| crystal | system | functional | remark | result |
|---|---|---|---|---|
| interstitial O near the interface of amorphous HfO2 on amorphous InGa3Zn2O8 | 6.3 Å into the amorphous InGa3Zn2O8 from interface 1, bonded to 1 Ga + 1 O at charge +1, bonded to 1 Ga + 1 In + 2 Zn at charge -2 | HISS | one site in one model; not converged with the cell's size; the same calculation in HSE06 missed its lab check | (0/-2) charge transition level above the VBM of amorphous InGa3Zn2O8 2.76 eV |
| N on O's site with added H near the interface of amorphous Al2O3 on amorphous InGa3Zn2O8 | 0.2 Å into the amorphous InGa3Zn2O8 from interface 1 | HISS | one site in one model; the passivant doesn't stay bonded at the defect; includes a wider rearrangement of the stack; an unsure charge correction; the same calculation in HSE06 missed its lab check | (+4/0) charge transition level above the VBM of amorphous InGa3Zn2O8 2.44 eV |